Rh migration by the vacancy mechanism in TiSi2 in Cmcm (on Ti's site, paired with a vacancy of Ti, axes a < c < b) was studied in RPBE on r2SCAN geometries (remark: the same calculation in r2SCAN missed its lab check), where its activation energy for diffusion with a frozen-in vacancy concentration equals 3.76 eV.
Within RPBE on r2SCAN geometries, Mg migration by the vacancy mechanism in ZrSi2 in Cmcm (on Si's site, paired with a vacancy of Si, axes c < a < b) (remark: the same calculation in r2SCAN missed its lab check) is found to have an activation energy for diffusion with a frozen-in vacancy concentration of 1.16 eV.
Within optB86b-vdW on r2SCAN geometries, Ni diffusing by the vacancy mechanism in NV in P6̄m2 (on N's site, paired with a vacancy of N) (remark: the same calculation in r2SCAN missed its lab check; a lower path may be missing) is found to have an activation energy for diffusion with a frozen-in vacancy concentration of 2.25 eV.
Within RPBE on r2SCAN geometries, Rh diffusing by the vacancy mechanism in AlOs in Pm3̄m (on Al's site, paired with a vacancy of Al) (remark: the same calculation in r2SCAN missed its lab check; a lower, disordered structure isn't counted; an upper bound) is found to have an activation energy for diffusion with a frozen-in vacancy concentration of 3.35 eV.
Ge diffusing by the vacancy mechanism in Pd₂Si in P6̄2m (on Pd's site, paired with a vacancy of Pd) was studied in PBEsol on r2SCAN geometries (remark: the same calculation in r2SCAN missed its lab check), where its activation energy for diffusion with a frozen-in vacancy concentration equals 0.89 eV.
Sn diffusing by the vacancy mechanism in NTa in P6̄2m (on Ta's site, paired with a vacancy of Ta) was studied in PBEsol on r2SCAN geometries (remark: the same calculation in r2SCAN missed its lab check; may not be converged with the cell's size), where its activation energy for diffusion with a frozen-in vacancy concentration equals 4.72 eV.
Ge diffusing by the vacancy mechanism in AlNTi₂ in P6₃/mmc (on Al's site, paired with a vacancy of Al) was studied in r2SCAN meta-GGA (remark: this method missed its lab check), where its activation energy for diffusion with a frozen-in vacancy concentration equals 0.60 eV.
Al diffusing by the vacancy mechanism in NbSi₂ in P6₂22 (on Si's site, paired with a vacancy of Si) was studied in RPBE on r2SCAN geometries (remark: the same calculation in r2SCAN missed its lab check), where its activation energy for diffusion with a frozen-in vacancy concentration equals 0.76 eV.
Sn diffusing by the vacancy mechanism in IrSi in Pnma (on Si's site, paired with a vacancy of Si, axes b < a < c) was studied in PBEsol on r2SCAN geometries (remark: the same calculation in r2SCAN missed its lab check; an upper bound), where its activation energy for diffusion with a frozen-in vacancy concentration equals 1.21 eV.
Bi migration by the vacancy mechanism in MoSi2 in I4/mmm (on Si's site, paired with a vacancy of Si) was studied in PBEsol on r2SCAN geometries (remark: the same calculation in r2SCAN missed its lab check; may not be converged with the cell's size), where its activation energy for diffusion with a frozen-in vacancy concentration equals -0.05 eV.
Within r2SCAN meta-GGA, Pd diffusing by the vacancy mechanism in B₂Zr in P6/mmm (on Zr's site, paired with a vacancy of Zr) (remark: this method missed its lab check; may not be converged with the cell's size) is found to have an activation energy for diffusion with a frozen-in vacancy concentration of 4.19 eV.
Vanadium diffusing by the vacancy mechanism in SiTi in Pnma (on Ti's site, paired with a vacancy of Ti, axes b < c < a) was studied in optB86b-vdW on r2SCAN geometries (remark: the same calculation in r2SCAN missed its lab check), where its activation energy for diffusion with a frozen-in vacancy concentration equals 3.21 eV.